DFT results

formula & space group & case & method & remark & result \\
\hline
In5Te2SeS2 & C2/m & neutral native S interstitial, 30-atom cell, from the pure elements & BEEF-vdW & doubtful: it includes the strain energy of another functional's geometry & energy of formation 1.2 eV \\
antifluorite Li2S & Fm-3m & (110)-oriented surface, 16.1 Å film & LDA (VWN) & - & calculated VBM–CBM gap 3.3 eV \\
Rh3Cr & Pm-3m & Fe replacing Cr, 1 in 8 & r²SCAN & - & unit cell dimension a 3.780 Å; mean distance between the dopant and its 12 nearest neighbours 2.681 Å; change in average atomic volume -0.415 % \\
RhLi2K2O4 & C2/m & - & BLYP & - & largest local spin magnetic moment μ_spin 0.584 μB \\
Mo5Ta3 & I4/mmm & - & vdW-DF2 & - & calculated VBM–CBM gap 0.0 eV \\
NbCrTe5 & P21/m & (010) surface, 5.7 Å film & HSE06 & doubtful: it includes the strain energy of another functional's geometry & surface energy σ 0.5 J m-2 \\
Ba2CrNbO6 & Fm-3m & neutral Ba vacancy, 40-atom cell & r²SCAN & not the ground state & average displacement of first-nearest-neighbor atoms away from the defect site 0.042 Å; maximum host-atom displacement Δr_max 0.134 Å \\
Zn2Ag5Ca2 & P4/mmm & neutral native Ca interstitial, 36-atom cell & PBEsol & - & N(E) within ~0.4 eV of EF 0.395 states/eV per atom \\
AlGaBa2 & R3m & Cd replacing Ga, 1 in 7 & r²SCAN & - & ΔE_sub 0.7 eV \\
BiUTe & P4/nmm & (100)-oriented surface, 10.9 Å film & PET-OMat-S (machine-learned potential) & - & surface energy σ 0.6 J m-2 \\
TiHf2O6 & P42/mnm & - & HSE06 & - & calculated lowest direct band-gap energy E_dir 4.407 eV \\
Ra2Sn & Fm-3m & (111) surface, 9.8 Å film & SCAN+rVV10 & - & surface energy σ 0.4 J m-2 \\